DFT results

BiSb₃Se₄Te₂ (R3m, no. 160)
functional: PET-OMAD-S+D3(BJ) (machine-learned potential)
isotropic shear modulus μ (Hill approximation): 20.89 GPa
Hill-averaged Young's modulus: 54.80 GPa
elastic tensor component C11: 77.05 GPa
elastic tensor component C12: 28.11 GPa
elastic tensor component C13: 40.79 GPa
elastic tensor component C33: 63.02 GPa

Pt₂AgCu₃ (Pm, no. 6)
functional: r²SCAN
DOS within ~0.2 eV of E_F: 0.339 states/eV per atom

Zn4S3Se (P3m1), +2% uniaxial strain along [0001], other dimensions held
functional: LDA
mean nearest-neighbour (NN) spacing: 2.324 Å
smallest first-neighbour distance of selenium: 2.381 Å
maximum distance from Se to its first-shell neighbors: 2.439 Å

AgCuZrS₃ (Cmcm, no. 63)
functional: LDA
remark: doubtful: it includes the strain energy of another functional's geometry
heat of formation: -0.88 eV atom⁻¹